DFT results

orthorhombic Ba$_{3}$ClGaS$_{4}$ in Pnma, No. 62 | r2SCAN+rVV10 | specific isochoric heat capacity c$_{v}$ at T = 298 K 0.326 J/(g K)